DFT results

* amorphous InGaZnO4 network, reaction Zn-O + H2 → Zn-H + H-O of one molecule with one Zn-O bond, at a representative 2.06 Å Zn–O bond, attacked Zn coordinated by 5 O, leaving O by 2 Zn and 2 In at 84°, 115° and 138° to the bond: r2SCAN+rVV10 (remark: not checked against measurements; a learned potential made the glass; the search is unsure in glasses with a metal) energy of the molecule beside the bond before it reacts (relative to the free gas and the empty glass) 0.51 eV